{"compound": "Ti3Mo2Si2C7", "space_group": "R3m", "method": "r2SCAN meta-GGA", "heat of formation [eV per atom]": -0.06}
{"compound": "Ni8Sn", "space_group": "I4/mmm", "method": "DFT-LDA", "remark": "doubtful: it includes the strain energy of another functional's geometry", "heat of formation [eV per atom]": -0.01}
{"compound": "BePd2", "space_group": "I4/mmm", "method": "DFT (PBEsol)", "heat of formation [eV per atom]": -0.52}
{"compound": "LiMgGaO3", "space_group": "Imm2", "method": "r2SCAN+rVV10", "remark": "doubtful: it includes the strain energy of another functional's geometry", "heat of formation [eV per atom]": -2.52}
{"compound": "SnGe4Se4Te", "space_group": "R3m", "method": "rVV10", "heat of formation [eV per atom]": -0.27}
{"compound": "PbHg4S3Se2", "space_group": "C2/m", "method": "DFT (PBEsol)", "heat of formation [eV per atom]": -0.19}
{"compound": "ZrTa2Si2", "space_group": "P4/mbm", "method": "r2SCAN meta-GGA", "heat of formation [eV per atom]": -0.68}
{"compound": "Rb2Ag2TiSe4", "space_group": "C222", "method": "AM05", "heat of formation [eV per atom]": -0.97}
{"compound": "Ta4TeSe7", "space_group": "P3m1", "method": "optB86b-vdW", "remark": "doubtful: it includes the strain energy of another functional's geometry", "heat of formation [eV per atom]": -0.72}
{"compound": "GaAlB2N4", "space_group": "Pm", "method": "DFT (PBEsol)", "heat of formation [eV per atom]": -0.98}
{"compound": "NaLiSe", "space_group": "F-43m", "method": "HSE06 hybrid DFT", "heat of formation [eV per atom]": -1.22}
{"compound": "MgHgO2", "space_group": "R-3m", "method": "HSE06 hybrid DFT", "heat of formation [eV per atom]": -1.52}
{"compound": "Ca3Mg3Ag2Au4", "space_group": "Cm", "method": "r2SCAN meta-GGA", "heat of formation [eV per atom]": -0.55}
{"compound": "SnSi2", "space_group": "C2/m", "method": "r2SCAN meta-GGA", "heat of formation [eV per atom]": 0.10}
{"compound": "Ti2Mo2Se5Te3", "space_group": "P3m1", "method": "rVV10", "heat of formation [eV per atom]": -0.59}
{"compound": "NaLiRb2S2", "space_group": "C2", "method": "PET-OMAD-S (machine-learned potential)", "heat of formation [eV per atom]": -0.97}